[LAK] Cd3ZnSeTe3 [R3m]: computed band gap = 1.02 eV
[HSE06@PBE] monoclinic In5AlN6 [Cm, monoclinic], 5 GPa: computed band gap = 1.24 eV
[PBEsol] orthorhombic GeSc2SeTe3 [Imm2, orthorhombic], -1.5% [010] uniaxial strain: computed band gap = 0.00 eV
[GFN1-xTB (tight binding)] trigonal NbW3S2Se6 [P3m1, trigonal], (0001) in-plane biaxial strain of +1.2%: computed band gap = 0.00 eV